Computed values

Si (Fd$\bar{3}$m), N_Si at a 60-degree perfect dislocation, Burgers vector 1/2⟨110⟩, line along ⟨110⟩, glide plane (111), core structure: glide set, with a 5/7 ring and its core atoms paired along the line, one defect per 15.4 Å of line; r²SCAN (remark: this method missed its lab check; the clean dislocation would itself be charged); binding energy to the dislocation in charge state 0 (positive = attractive): 2.14 eV
C (Fd$\bar{3}$m), tungsten replacing carbon at the Shockley partial of 90° character, Burgers vector 1/6⟨112⟩, line along ⟨110⟩, glide plane (111), core structure: glide set, with the double-period reconstruction, one defect per 10.1 Å of line; dielectric-dependent r2SCAN hybrid on r2SCAN geometries (remark: the same calculation in r2SCAN missed its lab check in Si); binding energy to the dislocation in charge state 0 (positive = attractive): 5.69 eV
AlN (P6$_3$mc), nickel on the aluminum sublattice at a threading edge dislocation with b = 1/3⟨11-20⟩, Burgers vector 1/3⟨11-20⟩, line along [0001], glide plane (1-100), core structure: 4 ring, one defect per 10.0 Å of line; HSE06 on r2SCAN geometries (remark: the same calculation in r2SCAN missed its lab check in Si; the clean core has a lower form, which was corrected for; the core shifts or is rebuilt, so it depends on the defects' spacing); segregation energy to the dislocation with E$_F$ at VBM + 0.5 eV, sign chosen so that positive means attraction: 1.66 eV; segregation energy to the dislocation with E$_F$ at VBM + 3.72 eV, sign chosen so that positive means attraction: 1.51 eV
GaAs (F$\bar{4}$3m), substitutional B on the Ga site at the Ga-core 30° Shockley partial, Burgers vector 1/6⟨112⟩, line along ⟨110⟩, glide plane (111), core structure: glide set, with its core atoms paired along the line, one defect per 16.0 Å of line; r²SCAN (remark: this method missed its lab check in Si); segregation energy to the dislocation with E$_F$ at VBM + 0.18 eV, sign chosen so that positive means attraction: 0.37 eV; segregation energy to the dislocation with E$_F$ at VBM + 0.88 eV, sign chosen so that positive means attraction: 0.37 eV
SiC (P6$_3$mc), Ni dopant on the Si sublattice at the C core of the 90° Shockley partial on the basal plane, 4H polytype, Burgers vector 1/3⟨1-100⟩, line along ⟨11-20⟩, glide plane (0001), core structure: glide set, with the single-period reconstruction, one defect per 12.3 Å of line; HSE06 on r2SCAN geometries (remark: the same calculation in r2SCAN missed its lab check in Si); segregation energy to the dislocation with E$_F$ at VBM + 0.51 eV, sign chosen so that positive means attraction: 1.57 eV; segregation energy to the dislocation with E$_F$ at VBM + 2.61 eV, sign chosen so that positive means attraction: 0.72 eV
GaN (P6$_3$mc), scandium on the gallium sublattice at a threading edge dislocation with b = 1/3⟨11-20⟩, Burgers vector 1/3⟨11-20⟩, line along [0001], glide plane (1-100), core structure: 5/7 ring, one defect per 10.4 Å of line; dielectric-dependent r2SCAN hybrid on r2SCAN geometries (remark: the same calculation in r2SCAN missed its lab check in Si); binding energy to the dislocation in charge state 0 (positive = attractive): 1.06 eV
AlSb (F$\bar{4}$3m), carbon on the antimony sublattice at the Al-core 30° Shockley partial dislocation, Burgers vector 1/6⟨112⟩, line along ⟨110⟩, glide plane (111), core structure: glide set, with its core atoms paired along the line, one defect per 17.5 Å of line; r²SCAN (remark: this method missed its lab check in Si; includes the potential of a charged line, which depends on the cell); segregation energy to the dislocation with E$_F$ at VBM + 0.14 eV, sign chosen so that positive means attraction: 1.02 eV; segregation energy to the dislocation with E$_F$ at VBM + 1 eV, sign chosen so that positive means attraction: 0.31 eV
InP (F$\bar{4}$3m), titanium on the indium sublattice at the P-core 30° Shockley partial dislocation, Burgers vector 1/6⟨112⟩, line along ⟨110⟩, glide plane (111), core structure: glide set, with its core atoms paired along the line, one defect per 16.7 Å of line; HSE06 on r2SCAN geometries (remark: the same calculation in r2SCAN missed its lab check in Si); segregation energy to the dislocation with E$_F$ at VBM + 0.55 eV, sign chosen so that positive means attraction: 0.16 eV; segregation energy to the dislocation with E$_F$ at VBM + 1.29 eV, sign chosen so that positive means attraction: 0.32 eV
W (Im-3m), Re on W's site at the ⟨100⟩ edge dislocation, Burgers vector ⟨100⟩, line along ⟨011⟩, glide plane (011), one defect per 8.9 Å of line; r2SCAN on PBEsol geometries (remark: this method missed its lab check); binding energy to the dislocation (positive = attractive): 0.80 eV